First-principles data

Calculations on orthorhombic TiBr$_{2}$F [Immm] with r²SCAN+U+rVV10 yield a ΔE$_{hull}$ of 0.0 meV per atom and a ρ of 4.06 g cm⁻³.